r²SCAN with a full core hole run on amorphous oxide with a metal composition of In:Ga:Zn = 5:1:6, O atom (neighbours Zn at 1.96 Å (which has 4 O), Zn at 2.02 Å (4 O), In at 2.09 Å (4 O), Zn at 2.10 Å (4 O); 2.3 Å from the defect) at an O vacancy (charge 0; the missing O was bonded to 2 In and 2 Zn; nearest metals Zn at 2.1 Å, In at 2.3 Å, Zn at 2.3 Å, In at 2.5 Å and Zn at 2.9 Å), 1 eV line broadening, absolute energy scale set by the measured peak of ZnO (remark: not checked against measurements; a learned potential made the glass; it may ionize in a larger cell) finished: peak cross-section of the O K-edge absorption (1st of 3 peaks) = 0.86 Mb, peak cross-section of the O K-edge absorption (2nd of 3 peaks) = 0.83 Mb, peak cross-section of the O K-edge absorption (3rd of 3 peaks) = 0.55 Mb
PBEsol + a Boltzmann-Landauer line model run on a polycrystalline fcc Au interconnect line with a 2 nm nonconducting liner, trench twice as deep as wide, 295 K, diffuse walls, grains as long as the conductor is wide (remark: not checked against measurements; some of the line model's inputs missed their lab checks; the grain boundaries' resistance may not be converged; the grain boundaries' resistance may depend on the cell) finished: resistance per length (10 nm wide trench) = 1420 Ω/μm, resistance per length (15 nm wide trench) = 317 Ω/μm, resistance per length (20 nm wide trench) = 124 Ω/μm, resistance per length (50 nm wide trench) = 9.18 Ω/μm
transition-state theory on ωB97M-V//r²SCAN+rVV10 run on OH-terminated amorphous SiO2 (4.1 OH nm⁻²), reaction C2H5O* + H2O → EtOH + OH* at a full inhibitor layer of ethanol (bound by EtOH + OH* → C2H5O* + H2O; 3.4 per nm²), 1.45 nm² supercell, gas pressure 10 Pa (remark: r2SCAN+rVV10 missed its lab check on layers' densities and losses; a lower path may exist; one patch of a glass that a learned potential made; the slab has a lower form) finished: Arrhenius activation energy of the reaction from the adsorbed state (250 °C) = 1.53 eV, log10 of the rate constant of the reaction from the adsorbed state in s⁻¹ (250 °C) = -1.9, log10 of the reverse rate constant in s⁻¹ (250 °C) = -1.7, log10 of the reaction probability per collision (250 °C) = -14.2
HSE06-D3(BJ)//r²SCAN+rVV10 run on hydrogen-terminated Si(001)-2×1 surface with SB steps in the rebonded configuration, reaction SiHCl3(g) + H* → SiHCl2* + HCl(g) (exchange with a surface group; the two bonds swap partners) at a surface Si atom that is rebonded to a step, 4.73 nm² supercell (remark: not checked against measurements) finished: adsorption energy before reaction (negative if bound) = -0.48 eV, reaction energy (from the separated reactants to the separated products) = 0.28 eV, reaction energy (from the separated reactants to the adsorbed products, before desorption) = 0.04 eV, desorption energy of the gaseous product = 0.23 eV
DD-PBE0 run on substitutional nitrogen impurity (N_O) in an amorphous oxide of In and Zn in the atomic ratio 2:1, mean across sites (remark: a learned potential made the glass; not checked against measurements, and a related check on crystals missed; a single hole may be bound too weakly) finished: transition level below conduction band (+1/0) = 0.37 eV, transition level below conduction band (0/-1) = 0.65 eV, transition level above valence band (+1/0) = 2.17 eV, transition level above valence band (0/-1) = 1.90 eV
a collision-limit estimate on ωB97M(2)//PBE0-D3(BJ) with Lindemann falloff run on gas-phase reaction Ni(Me-amd)2 → Ni(Me-amd) + Me-amd, Me-amd: N,N'-dimethylacetamidinate (remark: not checked against measurements) finished: log10 of an upper bound on the rate constant in s⁻¹ (300 °C, in 100 Pa of N2) = -14.5
r²SCAN+rVV10 run on germanium (100) surface in the 2×1 reconstruction with one fluorine atom at each end of every dimer, etch step (*Ge)2(*GeF)GeF + HF(g) → (*Ge)(*GeF)GeF2 + *GeH (HF breaking the Ge-Ge back bond), cell area 1.28 nm² finished: Ge-F distance at the transition state (a bond that the reaction forms) = 1.94 Å, Ge-H distance at the transition state (a bond that the reaction forms) = 1.89 Å, F-H distance at the transition state (a bond that the reaction breaks) = 1.12 Å, Ge-Ge distance at the transition state (a bond that the reaction breaks) = 3.10 Å, lower bound on the transition state's imaginary frequency = 543 cm-1
r²SCAN ΔSCF on r²SCAN+rVV10 geometries run on clean (100) surface of TiN, F atom (bonded to Ti of the surface) of the adsorbed product of the step MoF6 → MoF5* + F*, areal coverage of 0.86 per square nanometer (remark: its lab check passed, but had no case like this; the program warned about the relaxation's electronic state; may be in another magnetic state; the product may have lower forms; may include a change of magnetic state) finished: core-level F 1s binding energy (from the Fermi level, calibrated to one measured line) = 683.15 eV
RPBE on rescaled r²SCAN geometries run on Ti (space group P63/mmc), interstitial N, most stable site, N next to 6 Ti, N taken from NH3 with release of H2 (remark: the same calculation in r2SCAN missed its lab check on heats of solution) finished: solution energy (without zero-point energy) = -2.57 eV, solution energy (with zero-point energy from r2SCAN) = -2.97 eV
r2SCAN meta-GGA run on wurtzite gallium mononitride, Ge–O defect pair (Ge_{Ga}–O_{N}), charge 0, Cs symmetry, local vibrational mode: the only one, in a phonon gap finished: share of the mode's kinetic energy (on the defect's O) = 0.20, share of the mode's kinetic energy (on a Ga 1.89 Å from the defect's O, the higher in share of 2 such) = 0.13, share of the mode's kinetic energy (on a Ga 1.89 Å from the defect's O, the lower in share of 2 such) = 0.12, share of the mode's kinetic energy (on a Ga 1.88 Å from the defect's O) = 0.09
r²SCAN on HSE06 geometries run on alpha-aluminum(III) oxide (space group R-3c), Mg–H defect pair (Mg_{Al}–H_{i}), charge +2, spin 1, about C1 symmetry, nucleus: O with 3 Al at 1.90 to 1.99 Å, with the most spin (remark: in a test radical the isotropic part was over 25% off the all-electron value) finished: isotropic ¹⁷O hyperfine coupling a = -47.2 MHz, axial ¹⁷O hyperfine coupling b (A∥ = a + 2b) = -54.4 MHz
PBEsol + spin-orbit coupling + Landauer transport run on the Σ19 (331)[1-10] symmetric tilt grain boundary in rock-salt TaC (remark: the same calculation in r2SCAN missed its lab check on pure metals' clean boundaries) finished: specific resistance = 2.42 fΩ m², mean electron reflection probability = 72.7 %, Landauer conductance per area = 0.3007 ×10¹⁵ S/m²
CCSD(T)//ωB97X-D3(BJ) run on the gas-phase dissociative electron attachment e⁻ + Al(NEt2) → Al⁻ + NEt2 (remark: not checked against measurements) finished: thermochemical threshold energy at 0 K = 3.30 eV
DD-PBE0 on HSE06 geometries run on HfSiO4 (space group I41/amd), vacancy of O next to a vacancy of O, charge -1, spin 1/2, about C1 symmetry (remark: this charge is never the stable one) finished: net spin on all the Hf atoms = 0.54 electrons, net spin on all the O atoms = 0.26 electrons, net spin on all the Si atoms = 0.20 electrons
HSE06 on r²SCAN+rVV10 geometries run on wurtzite-type AlN containing Zr at 12.5% of cation sites and charge-balancing cation vacancies at 4.17% of cation sites, zero pressure, single Al40Zr6N48 SQS realization, lowest switching path found with all atoms free to move independently, 48 f.u. (remark: not checked against measurements) finished: switching barrier = 65.1 meV per formula unit
transition-state theory on ωB97M(2)//PBE0-D3(BJ) run on gas-phase reaction S(NEtMe)2 → S(NHMe)(NEtMe) + C2H4 (remark: not checked against measurements) finished: log10 of the high-pressure rate constant in s⁻¹ (200 °C) = -18.5, log10 of the high-pressure rate constant in s⁻¹ (300 °C) = -13.0, log10 of the high-pressure rate constant in s⁻¹ (400 °C) = -9.0
B3LYP-D4/C-PCM run on the aqueous cleavage of the Si-O bond of SiF3-OSi(CH3)3 (a cluster model of a silylated oxide or low-k film) by OH⁻, 3 further explicit waters, etchant at 1 mol/L, associative path (remark: this method missed its lab check) finished: Gibbs energy rise at 25 °C (between the two points that set ωB97M-V's barrier) = 70.5 kJ/mol
ωB97X-D3(BJ) run on gaseous TaCl5(C2H4), name: pentachloro(ethylene)tantalum finished: Hirshfeld charge on the Ta atom = 0.58 e, least positive Hirshfeld charge on one Cl atom = -0.15 e, most positive Hirshfeld charge on one Cl atom = -0.07 e, Hirshfeld charge on the ethylene ligand = 0.09 e
transition-state theory with Eckart tunneling on r²SCAN-D4//ωB97X-D3(BJ) run on gas-phase reaction Si(OCH3)3(CH2CH2CH3) + SiH(OSiH3)3 → Si(OCH3)2(CH2CH2CH3)(Si(OSiH3)3) + CH3OH, second reactant: a molecular model of a hydride; surface modeled: silica (remark: not checked against measurements) finished: log10 of the rate constant in cm³ molecule⁻¹ s⁻¹ (100 °C, high-pressure limit) = -50.3, log10 of the rate constant in cm³ molecule⁻¹ s⁻¹ (200 °C, high-pressure limit) = -43.2, log10 of the rate constant in cm³ molecule⁻¹ s⁻¹ (300 °C, high-pressure limit) = -38.5, log10 of the rate constant in cm³ molecule⁻¹ s⁻¹ (400 °C, high-pressure limit) = -35.2
HISS run on zinc-blende indium monophosphide (space group F-43m), Ga substitutional on P, total magnetization (μB): 3 for q = +1, 2 for q = 0 (remark: the same atoms are lower as another defect; the spin is unsure; such values missed their lab check) finished: vertical emission energy if radiative (electron capture at charge +1) = 0.76 eV, vertical photoionization energy (electron release from charge 0) = 1.40 eV, vertical emission energy if radiative (hole capture at charge 0) = 0.33 eV, vertical photoionization energy (hole release from charge +1) = 0.97 eV
HSE06 + Boltzmann transport with a constant mean free path run on HfVP (space group Pnma), r2SCAN structure, axes b < a < c (remark: the same calculation in r2SCAN missed its lab check; a component's sign depends on the scattering that is assumed) finished: ordinary weak-field Hall coefficient at 295 K (negative if electron-like) (field along a) = 1.80 ×10⁻¹⁰ m³/C, ordinary weak-field Hall coefficient at 295 K (negative if electron-like) (field along b) = 2.79 ×10⁻¹⁰ m³/C, ordinary weak-field Hall coefficient at 295 K (negative if electron-like) (field along c) = -5.07 ×10⁻¹⁰ m³/C, ordinary weak-field Hall coefficient at 295 K (negative if electron-like) (averaged over directions) = -0.157 ×10⁻¹⁰ m³/C
r²SCAN+rVV10 run on hydroxylated rutile SnO2(110), with 4.7 terminal OH and 4.7 bridging OH per nm², band of the bend of OH bonded to two Sn (the higher in wavenumber of 2 such; 6 modes per cell), 1.3 nm² surface cell (remark: such values missed their lab check in r2SCAN+rVV10) finished: harmonic wavenumber (intensity-weighted mean) = 1186 cm-1, harmonic wavenumber with D in place of H = 860 cm-1
HSE06 ΔSCF on r²SCAN+rVV10 geometries run on hydroxyl-covered monoclinic ZrO2(-111) with a bridging OH density of 4.5 × 10¹⁴ cm⁻², O atom (in C5H7O2; bonded to C, and to 2 Zr of the surface) of reacted acetylacetone (enol) (split into C5H7O2 (on Zr) and H (on O)), areal coverage of 0.75 per square nanometer (remark: not checked against measurements; other products may be lower) finished: core-level O 1s binding-energy shift (relative to O bonded to C in gaseous Hacac) = -0.77 eV
HSE06 hybrid DFT run on polar orthorhombic (Pca21) Hf0.5Zr0.5O2 with Te on 12.5% of the cation sites, stress-free, one quasi-random Hf14Zr14Te4O64 cell, single domain, axis 1 the long one and 3 along the polarization as counted from fluorite (remark: not checked against measurements) finished: elastic constant C11 = 331 GPa, elastic constant C22 = 345 GPa, elastic constant C33 = 355 GPa, elastic constant C23 = 115 GPa, elastic constant C13 = 99 GPa, elastic constant C12 = 138 GPa